When the surface step Ta(CH$_3$)$_4$Cl* + H* ⟶ Ta(CH$_3$)$_3$Cl* + CH$_4$* on Al$_3$Ta(110) terminated by Al is calculated with optB88-vdW//rev-vdW-DF2 (remark: this method puts whole depositions too far uphill), the reaction energy relative to isolated adsorbed species, without coadsorbate interactions is -1.34 eV.
We ran CCSD(T)-corrected RPA+rSE//r²SCAN+rVV10 on AlCl3 on alpha-cristobalite SiO2(101) bearing 4.9 surface F per nm² (coverage 0.61 × 10¹⁴ cm⁻², molecular state) (remark: not checked against measurements; counts from the monomer, though the vapour can be largely dimers) and found that its adsorbate binding energy E$_b$ (more negative = stronger binding) is -0.64 eV.
We ran LAK on Al-for-Si substitution in the Ru(0001)/a-SiO$_2$/Ru(0001) stack (excess O: 1.1 nm⁻²) (2.6 Å from the outermost electrode plane at interface 1, site bonded to 4 O, 10.5×10¹³ cm⁻²) (remark: one site in one model) and found that its ΔN$_{Bader}$ of the electrode due to the defect (positive for electrons gained) is -0.50 and its Bader charge on Al is 2.60 e.
When a Zn atom (neighbours O at 1.90, 1.93, 1.98 and 2.03 Å; nearest metal Ga at 2.99 Å; 2.45 Å from the defect) at interstitial H (charge +1; as a hydroxyl; nearest metals Ga at 2.3 Å, Zn at 2.5 Å, Zn at 2.5 Å, In at 2.6 Å and Zn at 2.7 Å) in amorphous InGaZnO$_4$ is calculated with r2SCAN (remark: not checked against measurements; a learned potential made the glass; without the cell's charged background, about 0.2 eV higher per unit of positive charge; with the core hole its sign may differ), the Zn 1s binding energy shift in the initial-state approximation, relative to the Zn mean in the pristine film is -0.04 eV and the Zn 1s binding energy shift in the initial-state approximation, relative to the same atom without the defect is 0.37 eV.